Computed values

Within r2SCAN, an extra Ni atom in amorphous GeO2 (mean over cells' lowest sites) (remark: not checked against measurements; a learned potential made the glass) is found to have a transition level ε(+2/0) measured from the VBM of 2.31 eV.
A Pt atom occupying an Y lattice site in monoclinic YAl3N4 in Cm (chemically ordered alloy) was studied in r2SCAN with HSE06 band edges (remark: spin-orbit coupling matters here, and is left out; less sure for a partly filled d or f shell; the host's gap may be too narrow), where its transition level ε(-1/-2) measured from the VBM equals 2.99 eV and its transition level ε(-1/-2) measured down from the CBM equals 0.72 eV.
A Ni atom occupying an Y lattice site in C-type yttrium(III) oxide (Y site surrounded by 6 O atoms averaging 2.28 Å away, m_tot(q = -1) = 2 μB, m_tot(q = -2) = 1 μB, q = -2 not in its ground-state configuration) was studied in HSE06, where its transition level ε(-1/-2) measured from the VBM equals 4.79 eV and its transition level ε(-1/-2) measured down from the CBM equals 0.87 eV.
Within HSE06, an Ir atom occupying an Al lattice site in tetragonal ordered Ga0.5Al0.5Sb in P-4m2 (chemically ordered alloy) (remark: spin-orbit coupling matters here, and is left out; less sure for a partly filled d or f shell; a charge may not be stable) is found to have a transition level ε(-1/-2) measured from the VBM of 1.05 eV and a transition level ε(-1/-2) measured down from the CBM of 0.04 eV.